DFT results

- Zr2AuGe2 (P4/mbm), (100) surface, 13.6 Å film: rev-vdW-DF2 (remark: doubtful: it includes the strain energy of another functional's geometry) specific surface energy 1.71 J/m^2